Formula & Symmetry & Theory & Volume [Å³/atom] \\
\hline
H$_{5}$P$_{3}$O$_{5}$Cl$_{4}$ & P1 & r2SCAN+D3 & 16.8 \\
Cs$_{3}$CuF$_{6}$ & Fm$\bar{3}$m & GGA-PBE & 21.6 \\
La$_{2}$BrCl$_{2}$ & C2/m & r2SCAN+rVV10 & 31.3 \\
Bi2AuO4I & C2/m & optB86b-vdW & 18.8 \\
MgIr2P2 & P3121 & r²SCAN & 16.9 \\
Ge$_{5}$Sb$_{2}$Te$_{5}$ & Cm & r2SCAN+D4 & 27.9 \\
NbTe$_{2}$Cl$_{5}$ & P$\bar{1}$ & r2SCAN+rVV10 & 28.1 \\
La$_{2}$NiAlO$_{6}$ & C2/m & r2SCAN+U & 11.2 \\
ordered K$_{1.5}$Li$_{1.5}$P & R$\bar{3}$m & LAK & 26.2 \\
cesium hexachloroniobate(V) & Fm$\bar{3}$m & GGA-PBE & 51.8 \\
boron monoselenide & P6$_{3}$/mmc & r²SCAN & 17.1 \\
Rh3Pb2Se2 & R-3m & r²SCAN & 20.1 \\